| crystal | symmetry | case | theory | remark | V/N [Å3/atom] |
|---|---|---|---|---|---|
| Ba$_2$SbNbO$_6$ | Amm2 | - | MACE-MPA-0 (machine-learned potential) | doubtful: it relaxed to a cell whose proportions differ from the given one's by over 8% | 16.0 |
| FeB-type titanium monosilicide | Pnma | +1.6% uniaxial strain along [010] | PET-OMat-S (machine-learned potential) | - | 15.0 |